| Compound | Case | Method | Remark | Standard Gibbs free energy change at 25 °C [kJ/mol] |
|---|---|---|---|---|
| aqueous conversion of [Ce(C5H8NO2)(H2O)7]²⁺ (tricapped trigonal prismatic, doublet, ligand bound by 1 amine N and 1 carboxyl O) to [Ce(C5H8NO2)(H2O)8]²⁺ (capped square antiprismatic, doublet, ligand bound by 1 carboxyl O) | balanced by liquid water; ligand, in any protonation state: L-prolinate | LC-ωPBE-D3(BJ)/SMD//B3LYP-D4 with no outer waters | not checked against measurements | 15.8 |
| aqueous conversion of [Cu(C3H4N2)2(OH)(H2O)2]⁺ (square pyramidal, doublet, ligand bound by 2 ring N, protonated at ring N ×2) to [Cu(C3H4N2)2(OH)(H2O)]⁺ (square planar, doublet, ligand bound by 2 ring N, protonated at ring N ×2) | balanced by liquid water; ligand, in any protonation state: imidazole | LC-ωPBE-D3(BJ)/SMD//B3LYP-D4 with no outer waters | not checked against measurements | -2.7 |
| aqueous conversion of [Cr(C4H5O6)(H2O)4]²⁺ (octahedral, quartet, ligand bound by 1 alcohol OH and 1 carboxyl O, protonated at alcohol O, carboxyl O and coordinated alcohol O) to [Cr(C4H5O6)(H2O)5]²⁺ (octahedral, quartet, ligand bound by 1 carboxyl O, protonated at alcohol O ×2 and carboxyl O) | balanced by liquid water; ligand, in any protonation state: L-tartrate | LC-ωPBE-D3(BJ)/SMD//B3LYP-D4 with no outer waters | not checked against measurements | 2.1 |
| aqueous conversion of [Fe(NH3)6]²⁺ (octahedral, quintet) to [Fe(NH3)6]²⁺ (octahedral, singlet) | - | ωB97M-V/SMD//B3LYP-D4 with 12 explicit outer waters and a learned potential's vibrations | not checked against measurements; unsure by about 10 kJ/mol | 49.0 |
| aqueous conversion of [Ga(C5H10NO2S)(H2O)4]²⁺ (octahedral, singlet, ligand bound by 1 amine N and 1 carboxyl O) to [Ga(C5H10NO2S)(H2O)3]²⁺ (octahedral, singlet, ligand bound by 1 amine N, 1 carboxyl O and 1 thioether S) | balanced by liquid water; ligand, in any protonation state: L-methioninate | PBE0-D3(BJ)/SMD//B3LYP-D4 with no outer waters | not checked against measurements | -0.4 |
| aqueous conversion of [Ce(C4H5O6)(H2O)6]³⁺ (square antiprismatic, singlet, ligand bound by 1 alcohol O and 1 carboxyl O, protonated at alcohol O and carboxyl O ×2) to [Ce(C4H5O6)(H2O)7]³⁺ (tricapped trigonal prismatic, singlet, ligand bound by 1 alcohol O and 1 carboxyl O, protonated at alcohol O and carboxyl O ×2) | balanced by liquid water; ligand, in any protonation state: L-tartrate | ωB97M-V/SMD//B3LYP-D4 with 12 explicit outer waters and a learned potential's vibrations | not checked against measurements; unsure by about 10 kJ/mol | 10.0 |
| the aqueous conversion of [Ce(H3SiO4)2(H2O)6]²⁺ (dodecahedral, singlet, ligand bound by 2 O, protonated at O ×6) to [Ce(H3SiO4)2(H2O)5]²⁺ (capped octahedral, singlet, ligand bound by 2 O, protonated at O ×6) | balanced by liquid water; ligand, in any protonation state: silicate | r²SCAN-D4/SMD//B3LYP-D4 with no outer waters | not checked against measurements | 22.5 |
| the aqueous conversion of [Hg(C2H3N3)2(H2O)3]²⁺ (square pyramidal, singlet, ligand bound by 2 ring N, protonated at ring N ×2) to [Hg(C2H3N3)2(H2O)2]²⁺ (seesaw, singlet, ligand bound by 2 ring N, protonated at ring N ×2) | balanced by liquid water; ligand, in any protonation state: 1,2,4-triazole | ωB97M-V/SMD//B3LYP-D4 with 12 explicit outer waters and a learned potential's vibrations | not checked against measurements; unsure by about 10 kJ/mol | 6.0 |
| aqueous conversion of [MoO(HPO4)(H2O)4] (octahedral, singlet, ligand bound by 1 phosphoryl O, protonated at phosphoryl O) to [Mo(H2PO4)(OH)3(H2O)2] (octahedral, triplet, ligand bound by 1 phosphoryl O, protonated at phosphoryl O ×2) | balanced by liquid water; ligand, in any protonation state: phosphate | ωB97M-V/SMD//B3LYP-D4 with 12 explicit outer waters and a learned potential's vibrations | not checked against measurements; unsure by about 10 kJ/mol | 21.0 |
| aqueous conversion of [Mg(C6H5O7)(OH)(H2O)2]²⁻ (octahedral, singlet, ligand bound by 1 alcohol OH and 2 carboxyl O, protonated at coordinated alcohol O) to [Mg(C6H5O7)(OH)(H2O)3]²⁻ (octahedral, singlet, ligand bound by 1 alcohol OH and 1 carboxyl O, protonated at coordinated alcohol O) | balanced by liquid water; ligand, in any protonation state: citrate | PBE0-D3(BJ)/SMD//B3LYP-D4 with no outer waters | not checked against measurements | 22.2 |
| aqueous conversion of [Mn(C3H3O4)(H2O)4]⁺ (octahedral, sextet, ligand bound by 2 carboxyl O, protonated at carboxyl O) to [Mn(C3H3O4)(H2O)5]⁺ (octahedral, sextet, ligand bound by 1 carboxyl O, protonated at carboxyl O) | balanced by liquid water; ligand, in any protonation state: malonate | ωB97M-V/SMD//B3LYP-D4 with no outer waters | not checked against measurements | 2.5 |
| aqueous conversion of [TaO(C6H8N3O2)(OH)2] (distorted octahedral, singlet, ligand bound by 1 amine N, 1 carboxyl O and 1 ring N, protonated at ring N) to [TaO(C6H8N3O2)(OH)2(H2O)] (octahedral, singlet, ligand bound by 1 amine N and 1 carboxyl O, protonated at ring N) | balanced by liquid water; ligand, in any protonation state: L-histidinate | LC-ωPBE-D3(BJ)/SMD//B3LYP-D4 with no outer waters | not checked against measurements | 23.5 |